Calculated properties

HSE06 run on MgO [Fm-3m], scandium-on-magnesium substitution next to a scandium-on-magnesium substitution, charge 0, spin 1, about D2h symmetry, nucleus: Sc with 6 O at 2.17 to 2.25 Å, part of the defect and with the most spin, mean of 2 alike (remark: not checked against measurements; the sign means little, as η is near 1) finished: C_Q(⁴⁵Sc) = 4.87 MHz, electric field gradient asymmetry parameter = 0.96
r²SCAN+rVV10 run on otherwise clean Ge(001)-(2×1) surface, reaction I* + H* → HI(g) (recombinative desorption) at the two atoms of one dimer (Ge-I and Ge-H), 2.56 nm² cell (remark: this method missed its lab check on barriers; a lower path may exist; no saddle was found) finished: ΔE‡ = 2.24 eV
r²SCAN with a full core hole run on amorphous multicomponent oxide with In, Ga and Zn cations in a mole ratio of 2:1:3, O atom (neighbours Ga at 1.92 Å (which has 5 O), Zn at 1.94 Å (4 O), In at 2.10 Å (6 O)), defect-free, quenched sample 1, 1 eV broadening, energy scale calibrated to ZnO's measured peak (remark: such values missed their lab check; a learned potential made the glass) finished: oxygen K-edge photoabsorption onset (defined by σ reaching 0.25 Mb) = 531.71 eV, E_centroid (O K-edge XAS, 528–548 eV) = 538.59 eV, oxygen K-edge absorption peak energy (1st of 4 peaks) = 534.4 eV, position of the 2nd of 4 oxygen K-edge absorption peaks = 537.1 eV, energy of the 3rd of 4 peaks in the O K-edge XAS spectrum = 540.2 eV, 4th peak energy in O K-XANES (of 4 peaks) = 543.2 eV
r²SCAN+rVV10 on rescaled rev-vdW-DF2 geometries run on subsurface interstitial P under the Pd(111) surface, 1.7 P atoms/nm², most stable site 2.15 to 4.3 Å deep (remark: the same calculation in rev-vdW-DF2 missed its lab check on pure metals) finished: solution energy of phosphorus with respect to gaseous PH3 less 3/2 H2 (exothermic negative) = -1.35 eV, energy referenced to phosphorus adsorbed on the surface = 0.71 eV
HSE06 on r²SCAN geometries run on amorphous indium gallium oxide with an atomic In:Ga ratio of 2:1, In atom (bonded to 5 O at 2.03 to 2.17 Å), defect-free, quenched sample 7 (remark: such values missed their lab check, which had only other elements; a learned potential made the glass) finished: ¹¹⁵In nuclear quadrupole coupling constant (C_Q) = -240 MHz
harmonic transition-state theory on optB88-vdW//rev-vdW-DF2 run on elementary step HI_ad → H_ad + I_ad on the Mo(110) surface in the presence of 2.9 coadsorbed (CH3)3CN per nm², 1.75 nm² cell (remark: the same calculation in rev-vdW-DF2 missed its lab check on clean surfaces' barriers; the saddle is mainly another motion than the bond's breaking) finished: 200 °C forward rate constant, log10(k/s⁻¹) = 11.3, 300 °C forward rate constant, log10(k/s⁻¹) = 11.5, 400 °C forward rate constant, log10(k/s⁻¹) = 11.7, log10 of the backward rate constant in site⁻¹ s⁻¹ at 300 °C and unit coverages = -10.3
r2SCAN run on Si2N2O [Cmc21], B on Si's site next to N on O's site, in its lowest form at each charge (remark: not checked against measurements) finished: defect relaxation volume for q = 0 = -6.1 Å^3
r²SCAN ΔSCF on r²SCAN+rVV10 geometries run on wurtzite ZnO(10-10) bearing 11.9 F per nm² after fluorination, surface Zn atom (bonded to O and 2 F, and to 2 F of the adsorbate; 2.7 Å below the adsorbate-free surface's top heavy atom) beside reacted NF3 (split into NO (with O from the slab, with no bond to the surface) and 3 × F (on Zn)), coverage 0.75 per nm² (remark: its lab check passed, but had no case like this; the surface is metastable, as it has a lower form; its calibration, in a metal, may not carry over; other products may be lower) finished: Zn 2p3/2 binding energy (referenced to the vacuum level of the adsorbate-free surface, calibrated to one measured line) = 1028.76 eV
binary-encounter-Bethe (BEB) theory on G0W0 levels//ωB97X-D3(BJ) run on gaseous CoF(OH), name: fluoro(hydroxo)cobalt (remark: not checked against measurements) finished: total electron ionization (EI) cross-section maximum = 6.78 Å², electron energy E_max at peak ionization cross section = 114 eV
r²SCAN+rVV10//rev-vdW-DF2 run on loss of one H atom from adsorbed CHCHO to the Rh(100) surface, leaving CHCO* and H* (remark: the same calculation in rev-vdW-DF2 missed its lab check) finished: transition-state energy relative to the adsorbed reactant = 0.67 eV
optB88-vdW//rev-vdW-DF2 run on the reaction HCOOH* → HCO* + OH* on Ru(0001) precovered with 5.9 Cl per nm², 1.02 nm² cell (remark: the same calculation in rev-vdW-DF2 missed its lab check on clean surfaces' barriers; the barrier may be too high, as the path starts above the reactants' lowest state) finished: transition-state energy relative to the adsorbed reactant = 0.89 eV, activation energy of the reverse reaction from the separately adsorbed products = 0.78 eV, TS energy shift, covered minus clean surface, gas-referenced = 0.56 eV
HSE06 run on zincblende GaAs, nitrogen-on-arsenic substitution next to a sulfur-on-arsenic substitution, charge 0, spin 1/2, about Cs symmetry, nucleus: Ga with 1 N at 2.05 Å and 3 As at 2.48 to 2.51 Å, 3.38 Å from the atom with the most spin (remark: this charge is never the stable one; probably depends on the cell's size) finished: Voronoi spin population of the atom = 0.039 electrons, l = 0 projected spin population in the atom's PAW sphere = 0.019 electrons, PAW-sphere p spin population of the atom = 0.015 electrons, d-orbital spin population in the atom's PAW sphere = 0.001 electrons
RPBE//r²SCAN+rVV10 run on hydroxylated rutile SnO2 (110) surface with terminal and bridging OH densities of 4.7 and 4.7 nm⁻² respectively, reaction O-H* + O-SnMe3* → (O)2SnMe2* + CH4 (later ligand exchange; following O-H* + SnMe4 → O-SnMe3* + CH4; the grafted Sn is bonded to one O of the surface), 1.29 nm² cell (remark: not checked against measurements; sensitive to the slab's thickness) finished: overall reaction energy, products separated = -0.54 eV, pre-desorption reaction energy (to adsorbed products) = -0.48 eV, desorption energy E_des (gaseous product) = -0.06 eV
RPBE + harmonic transition-state theory on rescaled r²SCAN geometries and vibrations run on Ti2CN [I41/amd], Cl migration by the interstitial mechanism, at rest Cl takes a site of C and pushes that atom out, in the fastest direction, along [001], under 1 bar of Cl2, as if the solution stayed dilute and no compound formed (remark: not checked against measurements; the lowest interstitial has a host atom off its site, which may take a high barrier to reach; in the undisturbed crystal it would dissolve less, bind to vacancies much more strongly and perhaps move faster; the small cell strains the interstitial, raising its energy; the small cell strains the saddle, raising its energy; a lower path may have been missed; reaching this path from the most stable site may cost more) finished: common logarithm of the permeability coefficient in atoms per metre per second at 100 °C = -126.1, common logarithm of the permeability coefficient in atoms per metre per second at 400 °C = -62.3, common logarithm of the permeability coefficient in atoms per metre per second at 800 °C = -32.6
PBEsol on HSE06 geometries run on alpha-quartz SiO2, hafnium-on-silicon substitution next to the sodium interstitial, charge 0, spin 1/2, about C1 symmetry, nucleus: Hf with 4 O at 1.95 to 2.03 Å, part of the defect and with the most spin (remark: this charge is never the stable one) finished: Voronoi spin population of the atom = 0.470 electrons
ωB97X-D3(BJ) run on activated complex in the gas-phase protolytic reaction between Si(OCH3)4 and HI that yields SiI(OCH3)3 and CH3OH, singlet path finished: bond-forming H···O distance = 0.99 Å, MBO(H···O) for the bond being formed = 0.84
ωB97M-V//ωB97X-D3(BJ) run on the gas-phase dissociation WCl5(OSiMe3) → WCl4(OSiMe3) + Cl (remark: not checked against measurements; far from the other functionals) finished: bond dissociation energy (BDE) at 0 K = 1.97 eV
r²SCAN+rVV10 run on β-Si3N4(0001) functionalized with 6.0 NH2 and 6.0 NH per square nanometer, reaction N-H* + TiCp(NMe2)3 → N-Ti(C5H5)(NMe2)2* + HNMe2 (first ligand exchange), 1.50 nm² cell finished: net Hirshfeld charge on the reacting Ti centre at the saddle point = 0.84 e, highest occupied orbital energy E_HOMO of the reacted slab (vacuum level at zero, any gaseous product desorbed) = -4.36 eV, E_LUMO − E_vac of the slab after reaction, with any gaseous byproduct removed = -1.79 eV, Δμ_⊥ per cell after the step vs. the surface before it (positive outward, any gas product removed) = -0.11 e Å
r2SCAN run on near-interface Si dangling bond with three Si back-bonds at HfO2/Si(001), 0.7 Å into the Si from interface 2, the lower (001) face of Si against HfO2, total charge 0, reaction: Si-H + HF → Si-F + H2 (remark: one path at one site in one model; only H's modes are counted, with one too many at the saddle; not checked against measurements) finished: zero-point vibrational energy (ZPVE) correction to the forward barrier height, with H = -0.099 eV, ZPE(TS) − ZPE(initial state), D isotope = -0.070 eV, ZPE correction to the reverse activation energy (H) = 0.034 eV, ZPE(transition state) − ZPE(final state) for deuterium = 0.024 eV, reaction ZPE change, products minus reactants, with ¹H = -0.133 eV, ZPE correction to the reaction energy (D) = -0.094 eV
r²SCAN+rVV10 run on polar orthorhombic HfO2 (space group Pca2_1) with 12.5% of the cations replaced by Sc and 6.25% by Mo, stress-free, one quasi-random Hf26Sc4Mo2O64 cell, single domain, axis 1 the long one and 3 along the polarization as counted from fluorite (remark: not checked against measurements) finished: elastic constant C44 = 90 GPa, elastic constant C55 = 82 GPa, elastic constant C66 = 122 GPa
PBEsol on HSE06 geometries run on monoclinic ZrO2, aluminum-on-zirconium substitution next to an oxygen vacancy defect, charge 0, spin 1/2, on the O site with 3 Zr at a mean 2.09 Å, about C1 symmetry, nucleus: Al with 5 O at 1.84 to 2.02 Å, part of the defect, 4.39 Å from the atom with the most spin finished: ²⁷Al C_Q = 8.56 MHz, Voronoi spin population of the atom = 0.052 electrons
RPBE at r²SCAN's lattice run on ferroelectric orthorhombic HfO2, scandium-on-hafnium substitution next to the hydrogen interstitial, charge -2, C1 symmetry finished: mean H–Hf distance (defect H to 2 Hf neighbours) = 1.968 Å
HSE06 on r²SCAN geometries run on amorphous gallium zinc oxide with an atomic Ga:Zn ratio of 5:1, O vacancy holding two H (charge +1; as two H on metals; the missing O was bonded to 2 Ga and 1 Zn; nearest metals Ga at 1.8 Å, Ga at 2.2 Å, Zn at 2.3 Å, Ga at 2.9 Å and Ga at 3.2 Å) (remark: not checked against measurements; a learned potential made the glass; the structure isn't a minimum in HSE06; this form is never the stable one in HSE06) finished: rms width of the whole ESR spectrum from In, Ga and H hyperfine coupling = 20.3 mT, standard deviation of the full EPR spectrum due to In, Ga and H hyperfine splittings excluding the largest-contributing nucleus = 9.6 mT, spin delocalization (participation ratio, fraction of the ~170-atom cell) = 0.027
harmonic transition-state theory on RPBE//rev-vdW-DF2 run on the reaction Hf(NH2)Cp2Cl2* → Hf(NH2)Cp2Cl* + Cl* on Hf/N-terminated HfN(100) (remark: an adsorbate's ring lies on the surface, and has nearly left its metal) finished: 200 °C forward rate constant, log10(k/s⁻¹) = 6.6, 300 °C forward rate constant, log10(k/s⁻¹) = 7.7, 400 °C forward rate constant, log10(k/s⁻¹) = 8.4
HSE06 on r²SCAN geometries run on amorphous indium zinc oxide with an atomic In:Zn ratio of 1:1, O atom (bonded to 2 In and 2 Zn; to 2 In and 3 Zn without the defect; 3.80 Å from the defect) at interstitial H (charge -1; as H on metal; nearest metals Zn at 1.7 Å, In at 1.9 Å, Zn at 2.9 Å, Zn at 3.3 Å and Zn at 3.4 Å) (remark: such values missed their lab check; a learned potential made the glass; usually not the lowest form at this charge; includes a lasting rearrangement of the glass) finished: ¹⁷O quadrupolar coupling constant C_Q = 1.95 MHz
r2SCAN run on a Si dangling bond (backed by three Si) near the interface of Al2O3 on Si(001), 0.9 Å into the Si from interface 1, the upper (001) face of Si against Al2O3, total charge +1, reaction: Si-H → bare Si + H in a nearby bond (remark: one path at one site in one model; the products have a lower arrangement; the same calculation in HSE06 missed its lab check) finished: back-reaction barrier, E_b,rev = 0.41 eV
rev-vdW-DF2 run on one adsorbed Ag atom on the bare (100) surface of TiC (remark: the same calculation in r2SCAN+rVV10 missed its lab check on barriers) finished: surface migration energy by the hopping mechanism, easiest direction = 0.211 eV
HSE06 on r²SCAN+rVV10 geometries run on wurtzite Al0.75Sc0.25N alloyed with Mg and Ti at 8.33% and 8.33% of the cation sites, respectively, stress-free, one quasi-random Al28Sc12Ti4Mg4N48 cell, uniform polarization reversal through the layered hexagonal structure finished: theoretical band gap (at the transition state) = 2.39 eV
RPBE//rev-vdW-DF2 run on SiH3SiHSiH3 adsorbed on Si-terminated CoSi2(111) precovered with 2.7 Me-amd per nm², 1.49 nm² cell, Me-amd: N,N'-dimethylacetamidinate (remark: the same calculation in rev-vdW-DF2 missed its lab check on clean surfaces; a bond is so stretched that an adsorbate may be little more than its pieces; an adsorbed state may be short-lived; the layer has a lower arrangement that the search missed; the clean surface was searched harder than the layer; the clean surface's cell may differ in width) finished: adsorption energy penalty vs. the clean surface (positive = weaker binding) = 2.22 eV
r²SCAN ΔSCF on HSE06 geometries run on Si3N4/Al0.25Ga0.75N system (polar Al0.25Ga0.75N orientations), Ga atom (bonded to 1 H at 1.55 Å and 3 N at 1.98 to 1.99 Å; bonded to the added H; 0.7 Å into the Al0.25Ga0.75N from the interface at the metal face (0001) of Al0.25Ga0.75N) at interstitial H (charge -1; 0.9 Å into the amorphous Si3N4 from the interface at the metal face (0001) of Al0.25Ga0.75N) in a stack (remark: atoms' shifts narrowly missed their lab check; one small model of the interface; a bond of the stack has broken) finished: Ga 2p XPS peak shift towards higher binding energy from the mean peak position inside defect-free Al0.25Ga0.75N = -0.78 eV
rev-vdW-DF2 run on dissociation of adsorbed CH2NH into CHNH* and H* on Al-terminated Ni2Al3(10-11) finished: transition-state C–H bond length for the bond being broken = 1.64 Å, magnitude of the imaginary frequency at the transition state in the rigid-slab approximation = 677 1/cm, net Bader charge of the adsorbate at the transition state = -1.57 e, ΔZPE‡ (forward) = -0.16 eV
ωB97M-V/SMD//B3LYP-D4 with 12 explicit outer waters run on [Ge(C6H5O)(OH)5]²⁻ anion in water, octahedral, singlet, ligand bound by 1 phenolic O; ligand, in any protonation state: phenolate finished: total IAO charge on the outer water molecules = -0.77 e